- Ti3VN4 (Cmmm), manganese on the vanadium site (Mn_V), 1 out of 4: r²SCAN spin polarization P close to the Fermi level -2.33 %, total magnetization of the cell 7.171 μ_B, largest on-site spin moment 3.910 μ_B
- Pt2Ni3Al5 (P4/mmm), neutral Pt-on-Al antisite (site 3 of 3), 40-atom cell: r²SCAN density of states within about 0.4 eV of the Fermi energy 0.422 states/eV per atom
- In4Ga11GeP4Sb12 (Cm): r²SCAN+SOC density of states within about 0.4 eV of the Fermi energy 0.108 states/eV per atom
- Ti3Co2Ni (C2/c): GGA-PBEsol enthalpy of formation -0.40 eV atom⁻¹
- Fe3As (10-10) (P6_3/mmc), 8.7 Å slab: HSE (remark: doubtful: it includes the strain energy of another functional's geometry) surface energy σ 0.63 J/m2
- NbCoTe2 (Cmce), sheet, 2 layers: LDA work function φ 4.68 eV
- Li8Mn4Br15Cl (Imm2): GGA-PBEsol largest on-site spin moment 4.475 μ_B
- Mo3Co2N (P4132): mTASK density of states within about 0.4 eV of the Fermi energy 0.753 states/eV per atom, spin polarization P close to the Fermi level -49.64 %, largest on-site spin moment 1.899 μ_B
- CoPt3 (110) (Pmmm), 6.6 Å slab: LDA density of states within about 0.2 eV of the Fermi energy 1.586 states/eV per atom, largest on-site spin moment 2.000 μ_B
- MnB (Cmcm): r²SCAN density of states within about 0.2 eV of the Fermi energy 0.317 states/eV per atom, mean carrier speed at the Fermi energy 3.370 10⁵ m/s, spin polarization P close to the Fermi level 10.04 %, largest on-site spin moment 2.234 μ_B
- Mn3CoNi4Al8 (I4/mmm): r²SCAN (remark: doubtful) average volume per atom 12.4 Å³ per atom
- cubic perovskite SrFeO3: HSEsol density of states within about 0.4 eV of the Fermi energy 0.076 states/eV per atom, spin polarization P close to the Fermi level 99.48 %, largest on-site spin moment 3.575 μ_B; vs expt.: ordered moment 2.7 μB (perovskite, for Fe, 77 K, helical spin structure)
- MgRuGa (I4mm): PET-MAD-S 1.6 (machine-learned potential) modulus of rigidity (Hill average) 64.95 GPa, aggregate Young's modulus Y (VRH) 154.2 GPa, elastic stiffness constant C11 182.0 GPa, elastic stiffness constant C12 72.05 GPa, elastic stiffness constant C13 44.26 GPa, elastic stiffness constant C33 98.41 GPa
- CaAg2ZnF8 (C2/m): r²SCAN+D3(BJ) average volume per atom 14.2 Å³ per atom
- Hf4Zr2C3O2 (C2): MACE-MPA-0 (machine-learned potential) average volume per atom 13.4 Å³ per atom
- V6Pd3Ni2Ag (C2/m): r²SCAN average volume per atom 13.3 Å³ per atom